First-principles data

Within DFT-HSE06, the P_C defect in trigonal Mo4TaCN4 in P3m1, No. 156 (sublattice concentration 1/4) is found to have an energy of substitution of 1.06 eV.

The Ni_Rh defect in rhombohedral Rh3Ca2P in R-3m, No. 166 (sublattice concentration 1/12) was studied in DFT-PBEsol, where its energy of substitution equals 0.43 eV.

The Ru_Ga defect (site 2 of 3) in triclinic Ga3In5P5Sb3 in P1, No. 1 (sublattice concentration 1/6) was studied in DFT-HSE06 (remark: doubtful: it includes the strain energy of another functional's geometry), where its energy of substitution equals 1.74 eV.

The Ga_In defect in tetragonal InPd2Np2 in P4/mbm, No. 127 (sublattice concentration 1/6) was studied in DFT-HSE06 (remark: not the ground state; doubtful: it includes the strain energy of another functional's geometry), where its energy of substitution equals -0.81 eV.